Computed values

1. bare (010) surface of NiSi (space group Pnma, b < a and b < c), surface Ni atom (bonded to 4 Si, and to N and Ta of the adsorbate; 0.4 Å above the adsorbate-free surface's top heavy atom) beside reacted Ta(NMe2)5 (split into C8H24N4Ta (on Ni and Si) and C2H6N (on Ni and Si)), coverage 0.44 per nm²: RPBE ΔSCF on r2SCAN+rVV10 geometries (remark: its lab check passed, but had no case like this; the thin slab distorts; the surface is metastable, as it has a lower form; other products may be lower) Ni 2p3/2 relative binding energy (substrate line set to zero) -0.55 eV
2. free-standing (001) slab of monoclinic (P21/c) Hf0.5Zr0.5O2 with 6 cation layers, Hf and Zr in alternate planes, 2×1 cell, bare, doped with 1 Ta for Hf and 1 N for O per 53 Å² cell, dopants in the second cation layer at the face with the lower vacuum level before doping: LDA on r2SCAN+rVV10 geometries (remark: not checked against measurements) ΔE_sol for host + monoclinic TaON → doped host + monoclinic HfO2 0.476 eV per Ta, change with doping in E_vac(high) − E_vac(low), with high and low denoting the faces as ranked before doping 0.20 eV
3. α-cristobalite SiO2(101) with a single-silanol density of 4.9 nm⁻², band of the rock of CH3 bonded to Hf (the lower in wavenumber of 2 such; one mode per cell) at the reacting site after the step O-H* + Hf(MeCp)2Me(OMe) → O-Hf(MeCp)2Me* + MeOH, 1.6 nm² cell: rev-vdW-DF2 (remark: such values missed their lab check in r2SCAN+rVV10; the product may have lower forms) harmonic vibrational frequency 586 cm⁻¹
4. non-crystalline In-Ga oxide of metal composition In:Ga = 3:1, In atom (bonded to 5 O and 1 H; to 6 O without the defect; 2.33 Å from the defect) at an O vacancy holding one H (charge +1; as H on metal; the missing O was bonded to 2 In and 2 Ga; nearest metals Ga at 1.9 Å, In at 2.3 Å, Ga at 2.4 Å, In at 2.5 Å and Ga at 3.4 Å): LAK on r2SCAN geometries (remark: such values missed their lab check, which had only other elements; a learned potential made the glass; the structure isn't a minimum in HSE06; includes a lasting rearrangement of the glass) ¹¹⁵In NMR quadrupolar coupling parameter C_Q -300 MHz
5. bare (10-10)-oriented wurtzite ZnO substrate, reaction ZnEt2 → ZnEt* + Et* (dissociative adsorption), 1.34 nm² cell: HSE06-D3(BJ)//r2SCAN+rVV10 (remark: not checked against measurements) precursor-state adsorption energy before reaction (negative = bound) -1.80 eV, E_rxn (product vs. separated reactants) -1.70 eV, E_rxn at the most stable site found (product vs. separated reactants) -1.73 eV
6. Mo growth on Mo(111) by thermal ALD, half-cycle A: MoO2Cl2, half-cycle B: NH3, doses: 10 Pa for 2 s then 100 Pa for 10 s, with 5 s purges: a mean-field microkinetic model on rev-vdW-DF2 (worse than guessing on published processes) (remark: this model missed its lab check; a real surface may go on oxidising; saturation is unsure, as dense layers rebuild the surface; no growth of Mo, with solid MoN favoured; that may be false, as this functional puts deposition too far uphill) net Mo atom uptake per ALD cycle at 100 °C 0.00 atoms/nm²
7. monoclinic gallium sesquioxide, Fe_Ga–Cl_O, charge +1, spin 5/2, on the O site with 3 Ga at a mean 1.91 Å and the Ga site with 6 O at a mean 2.00 Å, about C1 symmetry, nucleus: O with 3 Ga at 1.87 to 2.13 Å and 1 Fe at 1.94 Å, 1.94 Å from the atom with the most spin: DFT-HSE06 ¹⁷O HFC principal value Aii (lowest in magnitude) -7.89 MHz, ¹⁷O HFC principal value Aii (second largest in magnitude) -8.64 MHz, ¹⁷O A-tensor eigenvalue of largest magnitude -17.9 MHz, core-polarization contribution to the ¹⁷O isotropic hyperfine coupling constant 3.62 MHz
8. BiSbTe3 (P2/m), Zn on Bi's site, an ordered alloy, with the pure elements as reservoirs: r2SCAN+rVV10 with HSE06 band edges (remark: an unsure finite-size correction; not checked against measurements) formation energy for EF in the middle of the band gap -0.01 eV, preferred defect charge q with the electron chemical potential at mid-gap -1 e
9. Al2O3 layer on the (001) surface of silicon, Al atom (bonded to 4 O at 1.72 to 1.90 Å; 3.2 Å from the defect's centre; 5.9 Å into the amorphous Al2O3 from the other interface) at an O vacancy (charge +2; 6.7 Å into the amorphous Al2O3 from the interface) in a stack: PBEsol ΔSCF on HSE06 geometries (remark: atoms' shifts narrowly missed their lab check; one small model of the interface; includes a wider rearrangement of the stack; atoms move off their sites; a final state kept from drawing electrons into an empty level; the frozen core made Al's shifts 12% off in test molecules) Al 2p core-level shift relative to the same atom in the defect-free structure 1.15 eV, Al 2p chemical shift due to initial-state effects, relative to the same atom in the defect-free system 1.24 eV, final-state term of ΔEB(Al 2p) relative to the same atom in the defect-free model -0.09 eV
10. non-crystalline In-Zn oxide of metal composition In:Zn = 2:1, O atom (bonded to 2 In and 1 Zn; 2.63 Å from the defect) at an O vacancy holding one H (charge +1; as H on metal; the missing O was bonded to 3 In and 1 Zn; nearest metals In at 2.1 Å, Zn at 2.4 Å, In at 2.6 Å, In at 2.7 Å and In at 3.0 Å): LAK on r2SCAN geometries (remark: such values missed their lab check; a learned potential made the glass; includes a lasting rearrangement of the glass) NQCC C_Q for ¹⁷O -2.33 MHz
11. diffusion of Co along the (11-24)[1-100] symmetric tilt GB in hcp Ru: RPBE (remark: the same calculation in r2SCAN missed its lab check) E_segr vs the solute in its ground-state site in bulk Ru (<0 = bound) -0.30 eV
12. zircon-type ZrSiO4, P_Si–F_O, charge +1, spin 1/2, about Cs symmetry, nucleus: O with 1 Si at 1.64 Å and 2 Zr at 2.15 to 2.29 Å, 2.79 Å from the atom with the most spin, mean of 2 alike: r2SCAN on HSE06 geometries (remark: this charge is never the stable one; in a test radical the isotropic part was over 25% off the all-electron value) isotropic hyperfine parameter a for ¹⁷O -24.1 MHz, anisotropic ¹⁷O hyperfine coupling constant b (A∥ = a + 2b) -8.21 MHz